With r2SCAN, we obtain for monoclinic Sr2TaN3 (space group C2/c) a ΔHf of -1.36 eV/atom.